Compound & Space group & System & Functional & Remark & Result \\
\hline
clean Si-Co-Si trilayer-terminated CoSi2(111) & - & Cl atom (in ClHSi; bonded to Si) of reacted SiH2Cl2 (split into ClH2Si (on Co and Si) and Cl (on Co and Si)), θ = 0.91 nm⁻² & r2SCAN on r2SCAN+rVV10 geometries & other products may be lower & Bader charge of Cl (ground state) -0.74 e; Bader charge of Cl (with the core hole, counting its charge) -0.05 e; adsorbate's gain of Bader electrons with the core hole (which overstates the charge transfer) 0.64 \\
Ir(111) with one fcc-bound O atom per four top-layer Ir atoms (2×2 periodicity) & - & Cl atom (bonded to Ta; Cl-Ta 2.28 Å; one of 2 alike) of intact adsorbed TaCl5, θ = 0.98 nm⁻² & r2SCAN on r2SCAN+rVV10 geometries & at best metastable, as a reacted form is lower; a bond of the surface opens & Bader charge of Cl (ground state) -0.50 e; Bader charge of Cl (with the core hole, counting its charge) 0.08 e; adsorbate's gain of Bader electrons with the core hole (which overstates the charge transfer) 0.63 \\
Si(100)-(2×1), with one NH2 and one H on each dimer, and every NH2 on the same side of the row & - & Cl atom (bonded to Hf; one of 4 alike) of intact adsorbed HfCl4, coverage 0.85 per nm² & r2SCAN on r2SCAN+rVV10 geometries & - & Bader charge of Cl (ground state) -0.63 e; Bader charge of Cl (with the core hole, counting its charge) 0.09 e; adsorbate's gain of Bader electrons with the core hole (which overstates the charge transfer) 0.15; range of the initial-state Cl 2p3/2 shifts over the like atoms (highest less lowest) 0.31 eV \\
pristine molybdenum (110) substrate & - & Cl atom (in Cl3W; bonded to W, and to 2 Mo of the surface; Cl-W 2.44 Å, Cl-surface Mo 2.60 to 2.65 Å) of the adsorbed product of the step WCl4* → WCl3* + Cl* (earlier: WCl5 dissociates at its bond to Cl), θ = 0.89 nm⁻² & r2SCAN on r2SCAN+rVV10 geometries & the product may have lower forms & Bader charge of Cl (ground state) -0.65 e; Bader charge of Cl (with the core hole, counting its charge) -0.12 e; adsorbate's gain of Bader electrons with the core hole (which overstates the charge transfer) 0.68 \\
Al3Sc & Pm-3m, no. 221 & chlorine interstitial migration, Cl adjacent to 3 Al and 2 Sc at the highest saddle of the three-dimensional diffusion path, with host Al shifted out of lattice positions & r2SCAN & - & Bader charge of Cl -1.40 e; Bader volume of Cl 19.2 Å³ \\
bare NiSi(010), in the setting Pnma, whose b is the shortest axis & - & Cl atom (bonded to Mo, and to Ni of the surface) of intact adsorbed MoCl5, coverage 0.89 per nm² & r2SCAN on r2SCAN+rVV10 geometries & the thin slab distorts; the surface is metastable, as it has a lower form; partly dissociated, with a bond stretched by over 18%; at best metastable, as a reacted form is lower & Bader charge of Cl (ground state) -0.52 e; Bader charge of Cl (with the core hole, counting its charge) -0.01 e; adsorbate's gain of Bader electrons with the core hole (which overstates the charge transfer) 0.66 \\
α-cristobalite SiO2(101) with 4.9 single silanols per nm² & - & Cl atom (bonded to Zr; accepting an H bond from O; one of 4 alike) of intact adsorbed ZrCl4, coverage 0.61 per nm² & r2SCAN on r2SCAN+rVV10 geometries & - & Bader charge of Cl (ground state) -0.66 e; Bader charge of Cl (with the core hole, counting its charge) 0.05 e; adsorbate's gain of Bader electrons with the core hole (which overstates the charge transfer) 0.11; range of the initial-state Cl 2p3/2 shifts over the like atoms (highest less lowest) 0.39 eV \\
bare Cu(111) & - & Cl atom (in Al2Cl5; bonded to Al; one of 2 alike) of reacted Al2Cl6 (split into Al2Cl5 (on Cu) and Cl (on Cu)), coverage 1.14 per nm² & r2SCAN on r2SCAN+rVV10 geometries & other products may be lower & Bader charge of Cl (ground state) -0.75 e; Bader charge of Cl (with the core hole, counting its charge) -0.07 e; adsorbate's gain of Bader electrons with the core hole (which overstates the charge transfer) 0.70 \\